compound & space group & system & functional & remark & result \\
\hline
CoPd5 & R32 & - & rSCAN & - & electronic density of states near the Fermi level (within about 0.2 eV) 1.111 states/eV per atom; spin polarization near E$_F$ -73.18 %; largest atomic spin magnetic moment 2.389 Bohr magnetons \\
Pt2ZnSi2 & C2/m & - & vdW-DF2 & - & electronic density of states near the Fermi level (within about 0.2 eV) 0.350 states/eV per atom; Voigt–Reuss–Hill shear modulus 39.86 GPa; E$_{Hill}$ 105.6 GPa; ν$_H$ 0.324; isotropic aggregate V$_P$ 4.030 km/s; aggregate shear-wave velocity V$_S$ 2.055 km/s \\
AgIrPt4Al8 & P2/m & - & r2SCAN meta-GGA & - & crystal density 9.915 g/cc; mean NN distance 2.531 Å; lattice parameter a 7.319 Å; cell parameter along the b axis 4.259 Å; cell length c 7.397 Å; β (conventional cell) 109.7 degrees \\
Cu$_4$SmLaMg$_2$ & P$\bar{6}$m2 & uniaxial [0001] strain of -1% & optB88-vdW+U & - & electronic density of states near the Fermi level (within about 0.2 eV) 1.345 states/eV per atom; spin polarization near E$_F$ 56.45 %; largest atomic spin magnetic moment 5.427 Bohr magnetons \\
Cu$_2$BeGeSe$_4$ & Ama2 & - & DFT (PBEsol) & - & crystal density 5.362 g/cc; mean NN distance 2.285 Å; lattice parameter a 7.757 Å; cell parameter along the b axis 7.748 Å; cell length c 10.81 Å; mean distance between the copper site and the 4 closest atoms 2.374 Å \\
orthorhombic tridymite (SiO$_2$) & C222$_1$ & - & r2SCAN meta-GGA & doubtful & hole eff. mass (directional harmonic avg.) 2.690 mₑ \\
SnAuAg & F$\bar{4}$3m & - & rSCAN & - & electronic density of states near the Fermi level (within about 0.2 eV) 0.362 states/eV per atom; average Fermi velocity 11.44 10⁵ m/s \\
CdHg4S5 & I-4 & - & PET-OMAD-S (machine-learned potential) & - & Voigt–Reuss–Hill shear modulus 14.69 GPa; E$_{Hill}$ 40.69 GPa; C$_{11}$ 74.54 GPa; C$_{12}$ 48.43 GPa; C$_{13}$ 54.05 GPa; C$_{33}$ 68.82 GPa \\
PbCaK$_2$I$_6$ & Fm$\bar{3}$m & - & DFT (PBEsol) & - & average electron effective mass 0.32 mₑ \\
Ba2CoPO6 & Fm-3m & no spin & HSE06 hybrid DFT & doubtful & computed electronic band gap 1.07 eV \\
Sb$_4$TeSe$_3$I$_4$ & P3m1 & - & r²SCAN+D4 & - & hole eff. mass (directional harmonic avg.) 0.596 mₑ \\
ZrHf$_2$Se$_3$Te$_3$ & P3m1 & - & DFT-LDA & - & computed electronic band gap 0.00 eV \\
trigonal W2V2STe7 & #156 & -2% biaxial strain parallel to (0001) & HSE06 hybrid DFT & - & net spin moment 0.17 μ_B/atom \\
ordered MnCo$_2$Sn$_{0.75}$Si$_{0.25}$ & R$\bar{3}$m & - & DFT (PBEsol) & - & cell volume per atom 12.3 Å³/atom \\
ZrRu3N4 & Cmmm & at 6 GPa & r2SCAN meta-GGA & - & computed electronic band gap 0.00 eV \\
Al$_2$Cr$_4$SiC & P$\bar{6}$m2 & pressurized to 6 GPa & DFT-LDA & - & electronic density of states near the Fermi level (within about 0.4 eV) 0.949 states/eV per atom; largest atomic spin magnetic moment 0.000 Bohr magnetons \\